Simulation summary

HfZr2C3 (space group C2/m)
functional: r²SCAN
density: 8.53 g/cm³
energy above competing phases: 3 meV/atom
cohesive energy: 7.79 eV/atom
states at Fermi level: 0.13 per eV per atom

Cu$_{16}$AlB$_{15}$OSe$_{31}$ (space group P1, no. 1)
functional: r2SCANh
density: 5.61 g/cm³
energy above competing phases: 31 meV/atom

MgHfTa2O8 (space group C2/c)
functional: HSE
remark: without LO-TO splitting
highest zone-center phonon frequency: 863 cm⁻¹

ordered Ga$_{0.25}$Al$_{0.75}$N(120) slab (space group Pmn2$_1$, no. 31)
functional: r²SCAN
surface energy: 2.3 J/m²

Zr$_3$N$_2$Se$_2$ (space group P6$_3$/mmc, no. 194)
functional: r²SCAN
volume: 17 Å³ per atom

BaDyAgSe$_3$ (space group Cmcm, no. 63), point defect As$_{Se}$
functional: r2SCAN, against HSE06's band edges
remark: 4f levels left out
dopant acceptor level above the valence-band top: 0.55 eV
defect's deepest level, from the nearer band edge: 0.55 eV

Nb$_4$O$_5$N$_3$ (space group Pmm2, no. 25)
functional: r²SCAN
volume: 13 Å³ per atom

CdS (space group C2/m, no. 12)
functional: r2SCAN+rVV10
formation energy: -0.7 eV per atom
expt.: CdS (hexagonal, P63mc): formation enthalpy = -149.4 kJ/mol (298 K)